Ni₃PdSr₂Ge₄ (C222), As_Ge center (site 1 of 3), 1-in-12 replacement
functional: PET-MAD-S 1.6 (machine-learned potential)
substitution energy: -0.57 eV

LuCuSi (P63/mmc), La substituting for Lu, 1 in 8
functional: rev-vdW-DF2
remark: doubtful: it includes the strain energy of another functional's geometry
substitution energy: 0.29 eV

Cu2ZnSnS4 (Pmn21), Hg substituting for Zn, 1 in 4
functional: r2SCAN+D3(BJ)+SOC
remark: doubtful: it includes the strain energy of another functional's geometry
substitution energy: 1.51 eV

stannite Cu2ZnGeSe4 (I-42m), Fe substituting for Cu, 1 in 8
functional: BEEF-vdW
remark: doubtful: it includes the strain energy of another functional's geometry
substitution energy: 0.49 eV

Zn₂AuLaGe (I4mm), Ag_Au center, 1-in-5 replacement
functional: PET-OMat-S (machine-learned potential)
substitution energy: 0.80 eV

α′-Ag3In (Pm-3m), Cr substituting for Ag, 1 in 24
functional: PBEsol
substitution energy: 1.18 eV

Zr₂Hf₅N₂ (C2/m), C_N center, 1-in-8 replacement
functional: r2SCAN+D3(BJ)
remark: doubtful: it includes the strain energy of another functional's geometry
substitution energy: 2.04 eV

2H-niobium diselenide, Te_Nb center, 1-in-8 replacement
functional: HSE06+D3(BJ)
remark: doubtful: this method may have relaxed the cell to another structure than the given one
substitution energy: 4.07 eV

orthorhombic silicon disulfide, Cu_Si center, 1-in-12 replacement
functional: rVV10
substitution energy: 3.57 eV

Bi₃AgO₄Br₂ (Amm2), Ge_Bi center (site 2 of 3), 1-in-9 replacement
functional: r2SCAN+rVV10
substitution energy: 0.82 eV

TaLu₂LaO₇ (Cmcm), W_Ta center, 1-in-4 replacement
functional: HSE06
remark: doubtful: it includes the strain energy of another functional's geometry
substitution energy: 3.65 eV

Pt₂SrSi (P3₂12), La_Sr center, 1-in-9 replacement
functional: PET-MAD-S 1.6 (machine-learned potential)
substitution energy: -0.72 eV